Calculations on Zr₆CN₃ (space group No. 146) with DFT-PBE yield a lowest q = 0 optical phonon frequency ν_opt (minus sign if imaginary) of 140.1 cm^-1. Calculations on Cd₃Hg₂S₃Se₂ (space group No. 160) (biaxially strained by -0.5% in the (0001) plane) with DFT-PBE yield a lowest q = 0 optical phonon frequency ν_opt (minus sign if imaginary) of 18.86 cm^-1. Calculations on CrMoN₂ (space group No. 164) with PET-OMat-S (machine-learned potential) yield a lowest q = 0 optical phonon frequency ν_opt (minus sign if imaginary) of -43.99 cm^-1. Calculations on InGaP₂ (space group No. 156) (biaxially strained by +0.8% in the (0001) plane) with MACE-MPA-0 (machine-learned potential) yield a lowest q = 0 optical phonon frequency ν_opt (minus sign if imaginary) of 69.09 cm^-1. Calculations on pyrite-type NiAs₂ (space group No. 205) with DFT-r2SCAN yield a lowest q = 0 optical phonon frequency ν_opt (minus sign if imaginary) of 109.5 cm^-1. Calculations on Sc₂PtGa (space group No. 225) with PET-OMAD-S (machine-learned potential) yield a lowest q = 0 optical phonon frequency ν_opt (minus sign if imaginary) of 61.72 cm^-1. Calculations on Cd₄Zn₂S₅Te (space group No. 156) (at 2 GPa) with DFT-PBE yield a lowest q = 0 optical phonon frequency ν_opt (minus sign if imaginary) of 23.38 cm^-1. Calculations on GeS (space group No. 160) with optB88-vdW yield a lowest q = 0 optical phonon frequency ν_opt (minus sign if imaginary) of 123.9 cm^-1.